DFT results

With PBE0-D3(BJ) on r2SCAN+rVV10 geometries, we obtain for one Ar atom in amorphous TiSi2O6 (remark: not checked against measurements; a learned potential made the glass; in some cells counted from a lower form of the glass) an overall diffusion barrier along the optimal minimum-energy path (MEP) through the glass, referenced to the lowest-energy site (5-cell median) of 1.64 eV.